Simulation summary

formula; method; remark; result
intergranular carbon diffusion along the Σ3(112)[1-10] symmetrical tilt boundary in fcc rhodium; DFT-PBEsol; the same calculation in r2SCAN missed its lab check; "diffusion barrier of interstitial C along [1-10] 0.56 eV; diffusion barrier of interstitial C along [11-1] 2.18 eV"
C diffusing along a symmetric Σ5 (210)[001] tilt boundary in BCC tungsten; DFT-PBEsol; "the same calculation in r2SCAN missed its lab check; may depend on the cell's width"; diffusion barrier of interstitial C along [001] 1.13 eV